First-principles data

We ran the study of adsorption in BEEF-vdW (on RPBE's structures) on a Cu2As(001) slab (space group #129) (slab: large) and found that its BEEF-vdW ensemble spread of the H* binding energy is 0.56 eV, its BEEF-vdW ensemble spread of the O* binding energy is 0.43 eV and its BEEF-vdW ensemble uncertainty in the adsorption energy difference between H and O is 0.20 eV.
We ran G0W0@r2SCAN on WIn6O12 (space group #148) and found that its one-shot GW band gap is 3.86 eV.